First-principles data

Li2GeTe3 (space group Imm2, #44) by HSE06 -> enthalpy of formation -0.60 eV per atom
BiSnCu (space group P63mc, #186) by optB88-vdW -> enthalpy of formation 0.17 eV per atom
Rh2PdSi2 (space group P4/mbm) by LDA -> enthalpy of formation -0.78 eV per atom
CdPb4TeSe4 (space group I4/m, #87) by PET-MAD-S 1.6 (machine-learned potential) -> enthalpy of formation -0.63 eV per atom
Mg5Ni (space group P4/mmm) by PBEsol -> enthalpy of formation -0.03 eV per atom
Al2Ca2Se5 (space group P-3m1, #164) by LDA -> enthalpy of formation -1.33 eV per atom
Ir4SbAs3Se4 (space group R3, #146) by PBEsol -> enthalpy of formation -0.51 eV per atom
Al3In2AuSc3 (space group P-62m, #189) by PBEsol -> enthalpy of formation -0.54 eV per atom